Simulation summary

* RbAgHgSe$_{2}$ [C2/m], (010) surface, 6.6 Å film: DFT-HSE06 ionization potential 4.80 eV
* LiAlP$_{2}$S$_{6}$, freestanding sheet: optB88-vdW ionization potential 6.44 eV
* RbVO3 [Pbcm], (010) surface, 11.3 Å film: mBEEF ionization potential 6.63 eV
* Rb$_{2}$CdZn$_{2}$O$_{4}$ [C2/m], (110) surface, 9.8 Å film: r2SCAN+D4 ionization potential 4.20 eV
* LiAgC2 [P-6m2], (11-20) surface, 3.8 Å film: DFT (LDA) ionization potential 6.68 eV
* Ba$_{2}$ThCu$_{2}$Se$_{5}$ [C2/m], (010) surface, 6.3 Å film: DFT-HSE06 ionization potential 4.33 eV
* CdZn$_{2}$SeTe$_{2}$ [I$\bar{4}$m2], (100) surface, 10.7 Å film: TASK ionization potential 5.45 eV
* ZrBrCl, neutral zirconium vacancy in a sheet, 36-atom cell: DFT-HSE06 (remark: doubtful: the run may have ended in a false, metastable or unconverged electronic or spin state) ionization potential 4.62 eV
* Gd$_{2}$Si$_{2}$O$_{7}$ [P2$_{1}$/c], (010) surface, 16.5 Å film: DFT-r2SCAN ionization potential 6.35 eV
* CaMgGe [Pnma], (001) surface, 16.6 Å film: DFT (LDA) ionization potential 2.52 eV
* TlTaF6 [R-3m], (11-20) surface, 7.8 Å film: DFT-r2SCAN ionization potential 9.09 eV
* Ag3PTe4 [Pmn21], (110) surface, 11.3 Å film: DFT-r2SCAN ionization potential 5.10 eV
* Sn$_{2}$S$_{3}$Te [C2/m], freestanding sheet, 2 layers: rVV10 ionization potential 5.99 eV
* Pb$_{3}$CdSSe$_{3}$, freestanding sheet: DFT-HSE06 (remark: doubtful) ionization potential 4.94 eV
* NaMn$_{3}$O$_{6}$ [C2/m], (010) surface, 8.4 Å film: DFT-PBEsol ionization potential 4.77 eV
* VCdI$_{4}$, neutral vanadium-on-iodine antisite (next to 1 Cd and 2 V) in a sheet, 36-atom cell: DFT-PBEsol (remark: doubtful) ionization potential 4.48 eV